CsH2SI (P21/m), Te substituting for I, 1 in 6 by MS0 => total magnetic moment per cell 1.002 Bohr magnetons, largest atomic spin magnetic moment 0.446 Bohr magnetons
BaSrS12 (C2, monoclinic) by HSE06 => E_form -0.56 eV atom⁻¹
TiS (P63/mmc), Co substituting for Ti, 1 in 18 by r²SCAN (remark: doubtful: the cells may be in different spin or electronic states, so their differences needn't come from the stated change) => unit cell dimension a 3.331 Å, unit-cell parameter c 6.304 Å, average bond length at the dopant site (6 nearest neighbors) 2.471 Å, volumetric strain based on volume per atom 2.153 %
Ag4Al3(11-20) slab (R-3m, rhombohedral), 4.3-Å-thick slab by SCAN+rVV10 (remark: doubtful: it includes the strain energy of another functional's geometry) => surface energy 1.27 J m-2
Ca5Pb3 (P63/mcm, hexagonal), Ag incorporated on the Pb sublattice, sublattice concentration 1/12 by r²SCAN+SOC => DOS within ~0.4 eV of EF 0.489 states/eV per atom
SiTe2 (P21/c), sheet, 1 layer by HSE06+D3 => calculated lowest direct bandgap 2.239 eV
Rb4In2S5 (P-1), Tl substituting for In (site 2 of 2), 1 in 8 by PBEsol => substitutional energy 1.26 eV
AgZn4(101) slab (I4/mmm, tetragonal), 8.2-Å-thick slab by HSE06 => workfunction 4.28 eV
HfCrCo (Amm2), Mn substituting for Co (next to 2 Co, 4 Cr and 6 Hf), 1 in 12 by r²SCAN+rVV10 (remark: doubtful: it includes the strain energy of another functional's geometry) => substitutional energy 0.29 eV
w-BN (P63mc), Fe substituting for B, 1 in 36 by r²SCAN+rVV10 => total magnetic moment per cell 5 Bohr magnetons, largest atomic spin magnetic moment 3.472 Bohr magnetons
CsAuClF2 (C2/m, monoclinic) by PBEsol (remark: doubtful) => electron effective mass 5.77 m₀
Cu4Sb4Se3STe4 (Pm) by rev-vdW-DF2 (remark: doubtful: the gap is so narrow that the bands may be inverted) => electron effective mass 0.08 m₀
Mg3Cd2HgS6 (P3m1, trigonal), Au incorporated on the Hg sublattice, sublattice concentration 1/4 by TASK (remark: doubtful: the moment doesn't fit the electron count, so bands are partly filled on this k-mesh) => calculated largest gap near EF 1.638 eV, calculated energy gap between occupied and unoccupied states 0.000 eV
Cu2HfP2 (P-3m1) by PBEsol => cell volume per atom 14.8 Å3/atom
La5Ag4Al (P4/mmm, tetragonal) by HSE06 => DOS within ~0.4 eV of EF 0.769 states/eV per atom
Zn5IrPd10 (Immm) by PBEsol => DOS within ~0.4 eV of EF 0.814 states/eV per atom
MgAu8Al2 (C2/m, monoclinic) by PBEsol => E_form -0.35 eV atom⁻¹
BaPt2GeBi(100) slab (P21/m, monoclinic), 9.5-Å-thick slab by HSE12 => calculated band gap 0.00 eV
Ga2Al4N3P3 (Cm, monoclinic), Fe incorporated on the Ga sublattice (4-fold site), sublattice concentration 1/4 by vdW-DF2 (remark: doubtful: it includes the strain energy of another functional's geometry) => substitutional energy 1.15 eV
Cd3Se2Te(010) slab (Fdd2, orthorhombic), 13.2-Å-thick slab by r²SCAN => E_vac − E_VBM 5.82 eV
RuIrS4 (P21/c) by PBEsol => DOS within ~0.4 eV of EF 0.514 states/eV per atom, shear modulus (VRH average) 120.6 GPa, Hill-averaged Young's modulus 298.7 GPa, highest zone-center phonon frequency of the computed cell 429.9 1/cm, mixing enthalpy with respect to Pa-3 IrS2 and Pa-3 RuS2 1.129 meV/atom, Poisson's ratio (Hill) 0.239
YSc6InSiN7 (P1, triclinic), dopants far apart by HSE06 => calculated largest gap near EF 0.257 eV, calculated energy gap between occupied and unoccupied states 0.000 eV
HfW2TiSi4 (Pm), Al substituting for Si (site 1 of 4), 1 in 16 by r²SCAN => unit cell dimension a 4.899 Å, length of lattice vector b 4.006 Å, unit-cell parameter c 6.153 Å, average bond length at the dopant site (10 nearest neighbors) 2.664 Å, volumetric strain based on volume per atom 0.529 %
SrAg2Al3 (P6/mmm, hexagonal), Cu incorporated on the Ag sublattice, sublattice concentration 1/12 by r²SCAN => unit cell dimension a 5.619 Å, unit-cell parameter c 4.389 Å, average bond length at the dopant site (6 nearest neighbors) 2.655 Å, volumetric strain based on volume per atom -0.904 %